Calculated properties

According to r2SCAN+rVV10, t-Hf₀.₅Zr₀.₅O₂ (P42/nmc) (in-plane cell vectors of the polar phase's (111) plane scaled by 0% biaxial strain, own orientation of lowest energy, one special quasi-random Hf₁₆Zr₁₆O₆₄ cell) has a volume per cation site of 33.31 Å³ and a mean in-plane stress (positive if tensile) of 0.1 GPa.